{"compound": "MgPdAu6", "space_group": "I4/mmm", "method": "r²SCAN", "magnetization M [Bohr magnetons per atom]": 0.0}
{"compound": "Mg2Nb2CSe2Cl2", "space_group": "P-3m1", "method": "optB86b-vdW", "magnetization M [Bohr magnetons per atom]": 0.0}
{"compound": "SrZn2", "space_group": "Imma", "method": "r²SCAN", "magnetization M [Bohr magnetons per atom]": 0.0}
{"compound": "Sr7Mg5Cd12As16", "space_group": "P-3m1", "method": "r²SCAN+rVV10", "magnetization M [Bohr magnetons per atom]": 0.0}
{"compound": "Zr2NiRuSi2", "space_group": "Pmc2_1", "method": "r²SCAN", "magnetization M [Bohr magnetons per atom]": 0.0}
{"compound": "Gd3NTe3", "space_group": "P2_1/c", "method": "r²SCAN+rVV10", "magnetization M [Bohr magnetons per atom]": 0.0}
{"compound": "LaAl3SiC4", "space_group": "C2/m", "method": "revTPSS", "magnetization M [Bohr magnetons per atom]": 0.0}
{"compound": "LiBiO2(OH)2", "space_group": "Pm", "method": "r²SCAN+D4", "magnetization M [Bohr magnetons per atom]": 0.0}
{"compound": "Y3BiO6", "space_group": "R-3", "method": "HSEsol", "magnetization M [Bohr magnetons per atom]": 0.0}
{"compound": "ScSbO4", "space_group": "I41/a", "method": "r²SCAN+rVV10", "magnetization M [Bohr magnetons per atom]": 0.0}
{"compound": "LaMn3(IO3)(SeO3)7", "space_group": "P1", "method": "HSE06", "remark": "the magnetic order is undecided", "magnetization M [Bohr magnetons per atom]": 0.1}
{"compound": "YScSb2", "space_group": "R-3m", "method": "r²SCAN+rVV10", "magnetization M [Bohr magnetons per atom]": 0.0}